Calculated properties

According to harmonic transition-state theory on rev-vdW-DF2, the SiHCH$_3$* fragmentation step giving CH$_3$* + SiH* on a NiSi(111) slab with an Ni/Si mixed termination (remark: this method missed its lab check on barriers) has a log10 of the rate constant of the forward reaction in s⁻¹ at 200 °C of 2.6, a log10 of the rate constant of the forward reaction in s⁻¹ at 300 °C of 4.3, a log10 of the rate constant of the forward reaction in s⁻¹ at 400 °C of 5.4 and a log10 of the reverse rate constant in s⁻¹ at 300 °C, per site at unit coverages of -3.7.

According to PBE0-D3(BJ)//ωB97X-D3(BJ), the gas-phase electron–GaCl$_2$(OH$_2$) collision process yielding the GaCl(OH$_2$)⁺ fragment ion, a neutral Cl atom and 2 free electrons (remark: not checked against measurements) has a thermochemical reaction threshold ΔE(0 K) of 10.93 eV.

According to PBEsol, Ni [Fm$\bar{3}$m] (shear plane (001), shear direction [100], remaining stresses zero) has an interatomic distance of the Ni-Ni neighbours stretched most by the load at 14% strain in shear of 2.714 Å.

According to r2SCAN ΔSCF on r2SCAN+rVV10 geometries, a C atom (bonded to 3 H and Al, and to Ru of the surface) of intact adsorbed AlMe2(OiPr) on pristine RuAl (110) facet (1.00 nm⁻² coverage) (remark: its lab check passed, but had no case like this; at best metastable, as a reacted form is lower) has a C 1s core-level binding energy relative to E$_F$ (calibrated against one experimental peak) of 283.66 eV.

According to r2SCAN+rVV10, vacancy-compensated Al-doped Pca2₁ HfO$_2$, Al on 6.25% of cation sites and vacancies on 1.56% of O sites ((111) layer under equibiaxial strain of -2%, one Hf$_{30}$Al$_2$O$_{63}$ special quasi-random cell, domain-wall-free switching through Pbcm with oxygen displaced across the cation layers) (remark: the polar phase is strongly distorted) has a V/N$_{cation}$ at the transition state of 31.55 Å³ and a calculated bandgap (at the transition state) of 4.1 eV.

At the LAK level, LiCu$_2$Si (lithium copper silicide) [Fm$\bar{3}$m] (remark: not checked against measurements) shows a ballistic-limit conductance per cross-sectional area, current crossing the (001) plane of 0.806 ×10¹⁵ S/m², a ballistic-limit conductance per cross-sectional area, current crossing the (110) plane of 0.810 ×10¹⁵ S/m², a ballistic-limit conductance per cross-sectional area, current crossing the (111) plane of 0.834 ×10¹⁵ S/m² and a ⟨G/A⟩ in the ballistic limit, averaged over all plane normals of 0.818 ×10¹⁵ S/m².

According to B2GP-PLYP-D3(BJ)//ωB97X-D3(BJ), the gas-phase dissociation Ir(EtCp)(C2H4) → Ir(EtCp) + C2H4 (remark: not checked against measurements) has a bond dissociation energy at 0 K of 3.21 eV.

At the r2SCAN level, a Ga atom (neighbours O at 1.83, 1.89, 1.93, 2.02 and 2.07 Å; nearest metal Ga at 2.90 Å; 5.22 Å from the defect) at an O vacancy (charge +1; the missing O was bonded to 3 Ga; nearest metals Ga at 1.9 Å, Ga at 2.3 Å, Ga at 2.5 Å, Ga at 2.7 Å and Ga at 2.9 Å) in non-crystalline Ga$_2$O$_3$ (remark: a learned potential made the glass; the structure isn't a minimum in HSE06; this form is never the stable one in HSE06) shows an atomic s spin population ρ$_s$ in the PAW sphere of 0.003 electrons, a p-orbital spin population in the atom's PAW sphere of 0.001 electrons and an atomic d spin population ρ$_d$ within the PAW radius of 0.001 electrons.